Calculated properties

CdSnBr6 (space group P3) was studied in HSE06 (remark: doubtful: it includes the strain energy of another functional's geometry), where its energy relative to the R-3 order equals 18.75 meV/atom.
Within optB88-vdW, AuAgF6 (space group No. 147) (remark: doubtful: it includes the strain energy of another functional's geometry) is found to have an energy relative to the R-3 order of 80.53 meV/atom.
CdIn2SiO6 (space group R3) (R3 order with 65% unlike pairs) was studied in SevenNet-0 (machine-learned potential), where its energy relative to the R-3 order equals -10.77 meV/atom.
NiAgSn6 (space group No. 147) was studied in HSE06 (remark: doubtful: it includes the strain energy of another functional's geometry), where its energy relative to the R-3 order equals 30.52 meV/atom.
Within MACE-MPA-0 (machine-learned potential), Ti3V3MoCo (space group No. 146) is found to have an energy relative to the R-3 order of 26.66 meV/atom.
Within SevenNet-0 (machine-learned potential), ZnRhF6 (space group P-3) is found to have an energy relative to the R-3 order of 104.6 meV/atom.
MgTiCl6 (space group P3) was studied in HSE06, where its energy relative to the R-3 order equals 16.66 meV/atom.
Within optPBE-vdW, BiInF6 (space group No. 147) (remark: doubtful: it includes the strain energy of another functional's geometry) is found to have an energy relative to the R-3 order of 5.293 meV/atom.